| compound | space group | system | functional | remark | result | experiment |
|---|---|---|---|---|---|---|
| WPd2 | Immm | biaxially strained by +1% in the (001) plane | DFT-r2SCAN | - | longest distance from Pd to its first shell of neighbours 2.789 Å; strain normal to the (001) plane -0.682 % | - |
| MgCu4In | F-43m | - | DFT-r2SCAN | - | volume 14 Å³/atom | - |
| BaCaHf2O6 | Imm2 | - | DFT-r2SCAN | - | lowest optical phonon at the zone centre (negative if imaginary) -65.09 cm⁻¹; mean electronic relative permittivity 4.221; long-wavelength refractive index (mean over directions) 2.055 | - |
| anti-K2NiF4-type Ca4Bi2O | - | - | DFT-r2SCAN | - | energy of formation -1.7 eV/atom | - |
| In2BiSbS6 | Pmn21 | (100) biaxial strain, ε_∥ = +1.5%, ε_⊥ = 0 | DFT-HSE06 | - | mean distance to the nearest neighbour 2.548 Å; shortest distance from S to its first shell of neighbours 2.451 Å; longest distance from S to its first shell of neighbours 3.183 Å | - |
| RhCu2 | C2/m | - | DFT-PBEsol | - | bulk modulus 203 GPa | - |
| cubic perovskite BaMoO3 | Pm-3m | under uniaxial strain of +1% in the [001] direction | PBEsol+DMFT | - | largest lasting moment of a d shell in the paramagnet 0.611 μB; largest instantaneous moment of a d shell 1.809 μB; mass enhancement of the quasiparticles 1.631 | - |
| Sc2Fe3Ir | R-3m | - | AM05 | - | net moment 0.8 μB/atom | - |
| ZrPtNi4 | F-43m | - | DFT-PBEsol | - | theoretical band gap 0.0 eV | - |
| Mg2GeO4 | Fd-3m | under uniaxial strain of +1.5% in the [001] direction | vdW-DF2 | - | theoretical band gap 2.6 eV | Mg2GeO4 (spinel, Fd-3m): optical gap 5.1 eV (film, spectroscopic ellipsometry) |
| RbHS | Cmcm | - | DFT-r2SCAN | without LO-TO splitting | top optical phonon 2636 cm-1 | - |
| HgZn4SeTe4 | R3m | - | DFT-PBEsol | - | elastic constant C44 18.98 GPa; Poisson's ratio (Hill average) 0.314; longitudinal speed of sound in a polycrystal 3.534 km/s; transverse speed of sound in a polycrystal 1.841 km/s; elastic Debye temperature 202.0 K | - |
| Hf3TaPd2 | P4mm | - | DFT-r2SCAN | - | energy of formation -0.4 eV/atom | - |
| BaCaCu4In2 | Pmm2 | - | DFT-r2SCAN | - | density 6.382 g/cm³; mean distance to the nearest neighbour 2.688 Å; lattice constant a 4.100 Å; lattice constant b 5.508 Å; lattice constant c 7.620 Å; mean distance from Ca to its 13 nearest neighbours 3.324 Å | - |
| NbRh3Ge2 | P4/mmm | - | WC | - | density of states within about 0.2 eV of the Fermi level 0.855 states/eV per atom | - |
| MgHg2Zn3S6 | P3m1 | at 1 GPa | GW (G0W0@HSE06) | - | theoretical band gap 2.2 eV | - |